Crystal & Space group & Theory & Result \\
\hline
V$_5$Cr$_4$Ru & P4/mmm & r2SCAN meta-GGA & colour parameter L* 81; redness (a*) 0.00; b* coordinate in CIELAB colour space -2; chroma in the CIE L*a*b* colour space 2 \\
BiScRuO$_6$ & P-31c & r2SCAN meta-GGA & K 116 GPa \\